DFT results

Crystal	Case	Functional	Remark	Result
a-SiO2 surface at a coverage of 4.1 OH/nm²	band of the antisymmetric Si-Cl stretch of Cl bonded to Si (mixed with the motion of the slab's own bonds; the higher in wavenumber of 2 such; one mode per cell) at the reacting site after the step O-H* + SiCl4 → O-SiCl3* + HCl, 1.5 nm² supercell	rev-vdW-DF2	one small patch, and a learned potential made the glass; the product may have lower forms	mean internuclear distance r of the bonds taking part in the stretch 2.028 Å
Si0.5Ge0.5(100)-(2×1), with one H on each dimer atom	band of the Si-H stretch of SiH bonded to two Ge and Si (one mode per cell) at the reacting site after the step Si-H* + Hf(NMe2)4 → Si-Hf(NMe2)3* + HNMe2, 1.2 nm² cell	r2SCAN+rVV10	one random arrangement of the alloy; the product may have lower forms	mean internuclear distance r of the bonds taking part in the stretch 1.495 Å; Cartesian interatomic force constant along the bond 15.9 eV/Å²
Si(001)-(2×1):H surface (termination intact outside the sites involved)	band of the Si-H stretch of SiH2 bonded to C and Ge (2 modes per cell) at the reacting site after the step SiH3CH3(g) → SiH2CH3* + H* (at the two atoms of one dimer (bare Ge and bare Ge)), 2.4 nm² supercell	GGA-PBEsol	the product may have lower forms	mean internuclear distance r of the bonds taking part in the stretch 1.502 Å
Cl-passivated Ge(111) surface with one Cl bonded to each top-layer Ge	band of the Ge-Cl stretch of Cl bonded to Ge (mixed with the motion of the slab's own bonds; 9 modes per cell), 1.2 nm² supercell	GGA-PBEsol	-	mean internuclear distance r of the bonds taking part in the stretch 2.156 Å